{"compound": "Mn3Na4Si2O9", "space_group": "No. 189", "method": "r²SCAN+U", "energy lowering from the most stable collinear to a non-collinear spin structure [meV per magnetic atom]": 9.0, "stabilisation energy of non-collinear magnetic order at fixed crystal structure [meV per magnetic atom]": 11.8, "noncoplanar energy gain ΔE vs. the lowest collinear or coplanar spin arrangement [meV per magnetic atom]": 0.0, "energy gain ΔE of the lowest spin order identified, collinear or noncollinear, vs. the candidate's own order [meV per magnetic atom]": 9.0, "angle between the nearest non-collinear spins [°]": 120, "net moment per magnetic atom from an unconstrained noncollinear calculation [μB]": 0.00}
{"compound": "IrMnSi", "space_group": "No. 62", "method": "r2SCAN meta-GGA", "energy lowering from the most stable collinear to a non-collinear spin structure [meV per magnetic atom]": 0.0, "stabilisation energy of non-collinear magnetic order at fixed crystal structure [meV per magnetic atom]": 2.6, "noncoplanar energy gain ΔE vs. the lowest collinear or coplanar spin arrangement [meV per magnetic atom]": 0.0, "energy gain ΔE of the lowest spin order identified, collinear or noncollinear, vs. the candidate's own order [meV per magnetic atom]": 0.0, "net moment per magnetic atom from an unconstrained noncollinear calculation [μB]": 0.00, "magnetisation μ₀M with spins free to rotate [T]": 0.00}